Formula & Symmetry & Case & Method & Remark & Largest local magnetic moment (spin contribution) [μB] \\
\hline
H2VO3 & #15 & - & r2SCAN & - & 0.802 \\
CoPd2K2S4(110) surface & #69 & film thickness 5.3 Å & HSE06 & - & 2.037 \\
FrRbMnF6 & F-43m & - & r2SCAN+rVV10 & - & 2.566 \\
BiVO3(100) surface & #62 & film thickness 8.4 Å & HSE06 & - & 1.670 \\
Sr2OTe & #129 & Bi on the Te site (BiTe), site fraction 1/8 & r2SCAN & doubtful: differences from other cells or methods may come from unequal k-meshes, smearings or other settings & 0.517 \\
MnB2GeO6 & #148 & - & PBEsol & - & 4.361 \\
ZnRuFeBa3O9 & #156 & - & HSE06 & not the ground state & 3.045 \\
PtSrBa3 & #166 & Eu on the Sr site (EuSr), site fraction 1/7 & r2SCAN & doubtful: differences from other cells or methods may come from unequal k-meshes, smearings or other settings & 6.721 \\